Relaxed structures from a DFT study of the gas-phase abstraction IrCl(CO)3 + CH3 → Ir(CO)3 + CH3Cl

They can include metastable forms and fragments. Learned potentials proposed many of the starting structures.

The reactants' complex (4 C, 1 Cl, 3 H, 1 Ir and 3 O atoms, doublet), relaxed in ωB97X-D3(BJ):
12
pbc="F F F"
Ir 0.056 0.561 0.487
C -0.175 -0.851 1.708
O -0.317 -1.725 2.427
C 1.998 0.492 0.591
O 3.133 0.45 0.57
C -1.841 0.997 0.45
O -2.943 1.249 0.346
Cl 0.354 2.461 -0.86
C -0.054 -0.752 -1.209
H -1.025 -1.264 -1.241
H 0.066 -0.119 -2.098
H 0.748 -1.501 -1.171
